At the BEEF-vdW, on RPBE's structures level, Zr₄NaTe₂Se₆(001) [C2/m] (slab: large) (remark: relaxed again to a volume 9% larger than its try's) shows an energy of adsorption E_ad of nitrogen at the BEEF-vdW level of 0.03 eV.
At the BEEF-vdW, on RPBE's structures level, the (211) surface of Zr3Ge2 [P4/mbm] shows an energy of adsorption E_ad of nitrogen at the BEEF-vdW level of -2.52 eV.
According to BEEF-vdW, on RPBE's structures, ordered DySe₀.₅S₀.₅(011̄2) [R3m] has an energy of adsorption E_ad of nitrogen at the BEEF-vdW level of -0.92 eV.
According to BEEF-vdW, on RPBE's structures, the (121) surface of MnAu4 [I4/m] has an energy of adsorption E_ad of nitrogen at the BEEF-vdW level of 2.03 eV.